TASK run on SiSe2 (P-3m1), +2.25% biaxial strain in the (0001) plane, other dimensions held finished: computed electronic band gap = 1.5 eV; vs experiment: unstrained SiSe2 (phase not stated): band gap 2.4 eV
B3PW91 run on C11H13ClN2O (P-1), +1.5% uniaxial strain along [100], other dimensions held finished: computed electronic band gap = 4.6 eV